Formula & Symmetry & Method & Result \\
\hline
Ni2O16P4Sr2Zn & P1, No. 1 & r2SCAN+U & stiffness coefficient c44 42.9 GPa; stiffness coefficient c55 41.8 GPa; stiffness coefficient c66 38.3 GPa; stiffness coefficient c14 3.7 GPa; stiffness coefficient c15 6.0 GPa; stiffness coefficient c16 8.3 GPa \\
Nb4GeC2As & P-6m2 & r²SCAN & stiffness coefficient c11 322 GPa; stiffness coefficient c12 143 GPa; stiffness coefficient c13 159 GPa; stiffness coefficient c33 329 GPa; stiffness coefficient c44 178 GPa \\
Al4PdSc5 & P4/mmm, No. 123 & r²SCAN & stiffness coefficient c11 115 GPa; stiffness coefficient c12 77.0 GPa; stiffness coefficient c13 75.2 GPa; stiffness coefficient c33 109 GPa; stiffness coefficient c44 76.5 GPa; stiffness coefficient c66 86.7 GPa \\
Al3GePd4 & R3, No. 146 & r²SCAN & stiffness coefficient c11 251 GPa; stiffness coefficient c12 109 GPa; stiffness coefficient c13 117 GPa; stiffness coefficient c33 264 GPa; stiffness coefficient c44 69.7 GPa; stiffness coefficient c14 7.4 GPa \\
CrO4Re & C2/m, No. 12 & r2SCAN+U & stiffness coefficient c11 313 GPa; stiffness coefficient c12 153 GPa; stiffness coefficient c13 246 GPa; stiffness coefficient c22 421 GPa; stiffness coefficient c23 177 GPa; stiffness coefficient c33 367 GPa \\
Co3F8Ni & P1, No. 1 & r2SCAN+U & stiffness coefficient c24 1.6 GPa; stiffness coefficient c25 0.7 GPa; stiffness coefficient c26 -0.3 GPa; stiffness coefficient c34 6.9 GPa; stiffness coefficient c35 1.4 GPa; stiffness coefficient c36 -0.1 GPa \\
AgBa4CuO6 & Cmcm, No. 63 & r²SCAN & stiffness coefficient c44 40.4 GPa; stiffness coefficient c55 33.0 GPa; stiffness coefficient c66 34.9 GPa \\
Ca8Zn2Al & Immm & r²SCAN & stiffness coefficient c11 41.5 GPa; stiffness coefficient c12 12.0 GPa; stiffness coefficient c13 24.8 GPa; stiffness coefficient c22 38.5 GPa; stiffness coefficient c23 17.1 GPa; stiffness coefficient c33 33.8 GPa \\
CdCu2S2Se2Sn & C2, No. 5 & r²SCAN & stiffness coefficient c11 95.3 GPa; stiffness coefficient c12 56.4 GPa; stiffness coefficient c13 44.3 GPa; stiffness coefficient c22 85.1 GPa; stiffness coefficient c23 57.2 GPa; stiffness coefficient c33 96.1 GPa \\
Ag2SnTe3 & Imm2, No. 44 & r2SCAN+rVV10 & stiffness coefficient c11 62.2 GPa; stiffness coefficient c12 30.3 GPa; stiffness coefficient c13 40.4 GPa; stiffness coefficient c22 63.7 GPa; stiffness coefficient c23 36.5 GPa; stiffness coefficient c33 50.8 GPa \\
InGaS2 & C2/c & r2SCAN+rVV10 & stiffness coefficient c44 15.8 GPa; stiffness coefficient c55 25.4 GPa; stiffness coefficient c66 5.7 GPa; stiffness coefficient c15 -6.8 GPa; stiffness coefficient c25 -5.2 GPa; stiffness coefficient c35 -14.2 GPa \\
Ca2O6ScW & P21/c, No. 14 & r2SCAN+U & stiffness coefficient c44 73.9 GPa; stiffness coefficient c55 80.4 GPa; stiffness coefficient c66 103 GPa; stiffness coefficient c15 1.1 GPa; stiffness coefficient c25 5.5 GPa; stiffness coefficient c35 -11.0 GPa \\